Computed values

[PBEsol+D3] AlN (Fm-3m), -3% biaxial strain in the (110) plane: energy relative to the unstrained cell = 34.60 meV/atom, mean in-plane stress, positive in tension = -23.81 GPa
[DFT (r2SCAN)] ScGaAlN3 (P3m1), -1% uniaxial strain along [1-100]: energy relative to the unstrained cell = 1.284 meV/atom, uniaxial stress, positive in tension = -4.123 GPa
[Stillinger-Weber (force field)] Zn5S3Te2 (C2), -1.5% uniaxial strain along [010]: energy relative to the unstrained cell = 1.154 meV/atom, uniaxial stress, positive in tension = -1.050 GPa
[PET-OMat-S (machine-learned potential)] Cd-Ag compound Cd₂Ag₃ (Immm), uniaxial [001] strain of -3%: energy relative to the unstrained cell = 3.053 meV/atom, uniaxial stress, positive in tension = -1.829 GPa
[DFT (r2SCAN)] Mg2CdZn2Se5 (R3m), +0.5% biaxial strain in the (0001) plane: energy relative to the unstrained cell = 0.402 meV/atom, mean in-plane stress, positive in tension = 0.504 GPa
[DFT (r2SCAN)] CaPb2SnTe4 (P2/m), -1.2% uniaxial strain along [001]: energy relative to the unstrained cell = 0.735 meV/atom, uniaxial stress, positive in tension = -0.575 GPa
[AM05] tetragonal tungsten trioxide (P4/nmm), +3% shear, axes [001] and [110]: energy relative to the unstrained cell = 2.305 meV/atom, shear stress = 1.752 GPa
[PET-MAD-S 1.6 (machine-learned potential)] InAl₂PAs₂ (P3m1), +2% [0001] uniaxial strain, lateral dimensions fixed: energy relative to the unstrained cell = 3.954 meV/atom, uniaxial stress, positive in tension = 2.637 GPa